Formula	System	Method	Remark	Average Ir–N(NH₃) bond distance [Å]	Average Ir–Ow bond distance [Å]	Number of solute–H···OH₂ hydrogen bonds to the outer waters	Total number of HBs accepted from the outer solvating waters
Ir(NH₃)(H₂O)₅³⁺ (aq)	octahedral, spin multiplicity 1	B3LYP-D4/C-PCM with 12 explicit outer waters	-	2.059	2.079	12	2
aqueous [Ir(NH3)3(H2O)3]⁴⁺	octahedral, doublet	B3LYP-D4/C-PCM with 12 explicit outer waters	a ligand is largely a radical, so the oxidation state is only formal	2.065	2.109	8	1